trigonal NbMoSSe$_3$ (P3m1) by PBEsol+SOC → DOS within ~0.2 eV of E$_F$ 0.465 states/eV per atom
rhombohedral Mg$_2$Cd$_3$S$_3$Te$_2$ (R3m), uniaxial strain ∥ [11$\bar{2}$0]: +1.6% by HSE06 → computed E$_{gap}$ 1.0 eV